Relaxed structures from a DFT study of the aqueous cleavage of the Si-O bond of Si(CH3)3-OSiH3 (a cluster model of a low-k organosilicate) by HF with acetic acid; 3 further explicit waters, its parts already together

They can include metastable forms and fragments. Learned potentials proposed many of the starting structures.

The reactants' complex (5 C, 1 F, 23 H, 6 O and 2 Si atoms, singlet), relaxed in B3LYP-D4 in a continuum of water:
37
pbc="F F F"
C 1.242 -2.233 -1.644
Si 0.119 -1.972 -0.184
C -0.5 -3.589 0.507
C 0.935 -0.944 1.135
O -1.22 -1.118 -0.759
Si -2.742 -0.794 -0.202
F 2.979 1.318 -1.423
C -1.785 2.165 2.518
C -0.6 2.257 1.603
O 0.548 2.378 2.236
O -0.694 2.207 0.377
O 2.834 2.509 0.993
O 0.767 2.005 -1.88
O -0.738 0.193 -3.16
H 0.724 -2.772 -2.454
H 2.118 -2.831 -1.341
H 1.608 -1.274 -2.043
H -1.018 -4.181 -0.266
H -1.201 -3.425 1.343
H 0.343 -4.19 0.889
H 1.795 -1.485 1.564
H 1.3 0.008 0.721
H 0.233 -0.717 1.953
H -2.722 -0.58 1.263
H -3.643 -1.933 -0.51
H -3.233 0.42 -0.891
H 1.964 1.599 -1.66
H -1.745 1.197 3.044
H -1.739 2.958 3.28
H -2.719 2.231 1.949
H 1.36 2.417 1.628
H 2.951 2.06 0.124
H 3.094 3.43 0.84
H 0.302 2.091 -1.008
H 0.243 1.336 -2.404
H -0.234 -0.376 -3.762
H -0.926 -0.368 -2.375
